HSE06 gives Ti2In2N (space group R-3m, rhombohedral) a ΔH_f of -0.88 eV atom⁻¹.
As measured, Au3Cu (phase not stated) has a formation enthalpy of -16.1 kJ/mol, or -0.0417 eV/atom (298 K). r2SCAN gives Au3Cu (space group Pmm2, orthorhombic) a ΔH_f of 0.02 eV atom⁻¹.
SevenNet-0 (machine-learned potential) gives GeSi11C2 (space group R3m, rhombohedral) (uniaxial ε_[0001] = -2.4%, ε_⊥ = 0) an elastic strain energy of 5.841 meV atom⁻¹ and a uniaxial stress (tension positive) of -4.660 GPa.
r2SCAN predicts that SrCaAsBr (space group R3m) (remark: without LO-TO splitting) has an ω_max(Γ) of 207 cm^-1.